Simulation summary

TaTiRu$_{2}$ (Pmma, no. 51); AM05; density of states within about 0.2 eV of the Fermi level 0.628 states/eV per atom
HfTi$_{3}$CN$_{2}$ (P1, no. 1), under uniaxial strain of -0.8% in the [100] direction; HSE06; density of states within about 0.4 eV of the Fermi level 0.250 states/eV per atom; energy relative to the unstrained cell 0.793 meV/atom; uniaxial stress, positive in tension -2.754 GPa
Hf$_{3}$Pd$_{2}$Al$_{3}$ (P$\bar{6}$2m, no. 189), under uniaxial strain of -3% in the [1$\bar{1}$00] direction; PET-MAD-S 1.6 (machine-learned potential); volume 18.0 Å³/atom
Mn$_{6}$RuPd (Pm$\bar{3}$, no. 200), lattice fixed to that of V$_{6}$RuPd; OFR2 (remark: doubtful); net magnetic moment 1.89 μB/atom